Compound  Case  Functional  Remark  Result
CuBiP2Se6 monolayer with the CuInP2S6 prototype structure  in a form with the mobile ion in the middle plane, moved towards the other metal, on the polar form's lattice  DFT (LDA)  not checked against measurements  total energy referenced to the polar configuration 5.39 meV per 10-atom cell
CuScP2Se6 monolayer with the CuInP2S6 prototype structure  in a form that is antipolar, with alternate rows of cells reversed, on the polar form's lattice  DFT-PBEsol  not checked against measurements  total energy referenced to the polar configuration -60.2 meV per 10-atom cell
a CuInP2S6-type monolayer of CuYP2Se6  in a form with no polar shift, on its own relaxed lattice  r²SCAN+rVV10  not checked against measurements  total energy referenced to the polar configuration 61.62 meV per 10-atom cell
AgLaP2Se6 monolayer with the CuInP2S6 prototype structure  in a form with no polar shift, on its own relaxed lattice  DFT-r2SCAN  not checked against measurements  total energy referenced to the polar configuration 85.5 meV per 10-atom cell
CuSbP2S6 monolayer with the CuInP2S6 prototype structure  in a form with the mobile ion in the middle plane, moved towards the phosphorus, on the polar form's lattice  DFT (LDA)  not checked against measurements  total energy referenced to the polar configuration 177.42 meV per 10-atom cell
a CuInP2S6-type monolayer of CuYP2S6  second-lowest form kept from a search in a 1×2 cell, on the polar form's lattice, space group P21  r²SCAN+rVV10  not checked against measurements; only roughly relaxed, and may have returned to the polar or another known form  total energy referenced to the polar configuration -62 meV per 10-atom cell; magnitude of the electrostatic potential step across it 0.00 V; geometric thickness (between the outermost planes of atomic centers) 3.71 Å